DD-r2SCANH with spin-orbit coupling predicts that Cu2B2Se3S (space group C2) has a calculated E_g of 2.4 eV.